Computed values

According to r²SCAN+U+rVV10, KMnCl3 [Pnma] has a D_calc of 2.74 g/cc and an E_compound − E_competing phases of 7 meV per atom. Experiment gives KMnCl3 (tetragonal perovskite) a density of 2.67 g/cm³ (flotation in toluene). At the r2SCAN level, Au₂Hf₂O₅ [C2/m, monoclinic] shows a D_calc of 10.28 g/cc, an E_compound − E_competing phases of 149 meV per atom and an E_coh of 6.17 eV per atom.